Calculated properties

Calculations on ErZrCo<sub>2</sub> [Fm-3m, cubic] (biaxial ε<sub>∥</sub> = +3%, (110) plane) with MACE-MPA-0 (machine-learned potential) yield a volume of 17.7 Å3/atom. With DFT-HSE06, we obtain for Ca2SbPO6 [Cmcm] a calculated band gap of 4.20 eV. With PBEsol+D3, we obtain for Rb<sub>2</sub>KAg<sub>3</sub>Sb<sub>2</sub> [R-3m, rhombohedral] (remark: doubtful: it includes the strain energy of another functional's geometry) an E<sub>form</sub> of -0.24 eV per atom. With HISS, we obtain for Ti3Al [P63/mmc] (-2.4% biaxial strain in the (10-10) plane) a calculated band gap of 0.00 eV. Experiment gives unstrained Ti3Al (P63/mmc) a band gap of 0 eV (metallic, no gap). Calculations on BaCuSn2 [Cmcm] with PET-OMat-S (machine-learned potential) yield an E<sub>form</sub> of -0.46 eV per atom. Calculations on MnAu<sub>3</sub>In [P2<sub>1</sub>/m, monoclinic] with SevenNet-0 (machine-learned potential) yield a bulk elastic modulus of 103 GPa. With DFT-PBEsol, we obtain for double perovskite Sr<sub>2</sub>AlTaO<sub>6</sub> (uniaxial strain ∥ [110]: -1%) a median photon energy of the optical transitions of 8.978 eV, a strain energy per atom of 1.140 meV per atom and a tension-positive uniaxial stress of -2.950 GPa. Calculations on ScIn6GaN8 [P3m1] with SevenNet-0+D3(BJ) (machine-learned potential) yield a lowest optical phonon frequency at Γ (imaginary shown as negative) of 34.77 cm^-1. Calculations on NbSnAs [P4/nmm, tetragonal] with DFT-r2SCAN yield an E<sub>form</sub> of -0.15 eV per atom. With DFT-PBEsol, we obtain for WMo<sub>2</sub>CrC<sub>4</sub> [Imm2, orthorhombic] (Imm2 ordered phase, 67% dissimilar pairs) a density of electronic states g(E) within roughly 0.4 eV on either side of the Fermi level of 0.259 states/eV per atom and a ΔE relative to the Amm2 configuration of -0.484 meV per atom. Calculations on BaSrLaRuO<sub>6</sub> [F-43m, cubic] with MACE-MPA-0 (machine-learned potential) (remark: not the ground state) yield a lowest optical phonon frequency at Γ (imaginary shown as negative) of -151.3 cm^-1. Calculations on HfCoGe [Pnma, orthorhombic] with DFT-r2SCAN yield an a of 6.446 angstrom, a lattice parameter b of 3.887 angstrom, a unit-cell parameter c of 7.126 angstrom, a volumetric mass density of 11.53 g/cc, an avg. NN distance r<sub>NN</sub> of 2.487 angstrom and a shortest Co–X distance (X in the first shell) of 2.374 angstrom.